First-principles data

rev-vdW-DF2 gives CO$_{2}$/CoSi$_{2}$(111) (Si-terminated) (remark: this method missed its lab check) an adsorption energy, with more negative values meaning stronger binding of -0.68 eV and an E$_{f}$ [H$_{2}$O(g)/CH$_{4}$(g)/H$_{2}$(g) reference] of 1.31 eV.